Computed values

[r2SCAN meta-GGA] CuRbS3Zr (space group Pnma, orthorhombic): bulk modulus = 41 GPa
[r2SCAN meta-GGA] Ga4NbZr (space group Pmc21, orthorhombic): bulk modulus = 126 GPa